r²SCAN run on orthorhombic AgZn2Al (Pmmm, #47) finished: mean Bader basin volume (Ag) = 18.9 Å³, mean Bader basin volume (Zn) = 15.2 Å³, mean Bader basin volume (Al) = 12.1 Å³
r2SCAN+U run on triclinic SrCa7Mn6Ti2O20 (P1, #1) finished: mean Bader basin volume (Sr) = 16.2 Å³, mean Bader basin volume (Ca) = 12.1 Å³, mean Bader basin volume (Mn) = 9.8 Å³, mean Bader basin volume (Ti) = 8.4 Å³, mean Bader basin volume (O) = 14.5 Å³
r²SCAN run on orthorhombic TiNb2Ge (Cmcm, #63) finished: mean Bader basin volume (Ti) = 11.8 Å³, mean Bader basin volume (Nb) = 17.1 Å³, mean Bader basin volume (Ge) = 23.1 Å³
r²SCAN run on orthorhombic VRhPt2 (Ama2, #40) finished: mean Bader basin volume (V) = 9.0 Å³, mean Bader basin volume (Rh) = 14.7 Å³, mean Bader basin volume (Pt) = 16.7 Å³
r2SCAN+rVV10 run on trigonal KGaBiH (P3m1, #156) finished: mean Bader basin volume (K) = 21.9 Å³, mean Bader basin volume (Ga) = 21.2 Å³, mean Bader basin volume (Bi) = 46.0 Å³, mean Bader basin volume (H) = 11.8 Å³
r2SCAN+rVV10 run on triclinic H3TeSBr3 (P1, #1) finished: mean Bader basin volume (H) = 5.0 Å³, mean Bader basin volume (Te) = 31.8 Å³, mean Bader basin volume (S) = 25.2 Å³, mean Bader basin volume (Br) = 36.7 Å³
r2SCAN+rVV10 run on monoclinic Na3La2ScTe6 (C2/m, #12) finished: mean Bader basin volume (Na) = 10.2 Å³, mean Bader basin volume (La) = 23.3 Å³, mean Bader basin volume (Sc) = 12.4 Å³, mean Bader basin volume (Te) = 49.6 Å³
r2SCAN+rVV10 run on monoclinic arsenic dioxide (AsO2) (P2_1/m, #11) finished: mean Bader basin volume (As) = 11.2 Å³, mean Bader basin volume (O) = 15.1 Å³
r2SCAN+rVV10 run on orthorhombic Fr5AuH4 (Immm, #71) finished: mean Bader basin volume (Fr) = 46.8 Å³, mean Bader basin volume (Au) = 44.7 Å³, mean Bader basin volume (H) = 20.8 Å³
r2SCAN+rVV10 run on monoclinic C4H6N2O (C2/c, #15) finished: mean Bader basin volume (C) = 9.2 Å³, mean Bader basin volume (H) = 5.0 Å³, mean Bader basin volume (O) = 15.7 Å³, mean Bader basin volume (N) = 15.1 Å³
r²SCAN run on orthorhombic La3Au2Zn2Ge4 (Immm, #71) finished: mean Bader basin volume (La) = 22.6 Å³, mean Bader basin volume (Au) = 26.7 Å³, mean Bader basin volume (Zn) = 16.0 Å³, mean Bader basin volume (Ge) = 22.3 Å³
r²SCAN run on tetragonal Ti5Ga2Sn (I4/mcm, #140) finished: mean Bader basin volume (Ti) = 13.2 Å³, mean Bader basin volume (Ga) = 21.9 Å³, mean Bader basin volume (Sn) = 29.7 Å³